According to G0W0@r2SCAN, LiBeN (P21/c) has a least direct gap by G0W0 from r2SCAN of 4.96 eV and an excess of the least direct gap over the band gap by G0W0 from r2SCAN of 0.27 eV.

According to G0W0@r2SCAN, K3BeH5 (I4/mcm) (start: r²SCAN) has a least direct gap by G0W0 from r2SCAN of 6.90 eV and an excess of the least direct gap over the band gap by G0W0 from r2SCAN of 0.00 eV.